Simulation summary

Within optB88-vdW, ZrTiN2 (R-3m) is found to have a D(E) averaged from about 0.4 eV below to about 0.4 eV above E_F of 0.395 states/eV per atom.
The (001) face of rocksalt MgO (4.3 Å film) was studied in SCAN, where its specific surface energy equals 1.12 J/m^2. In the lab, it shows a surface energy of 1.15 J/m² (single crystal, (001) face, 298 K, in air, cleavage).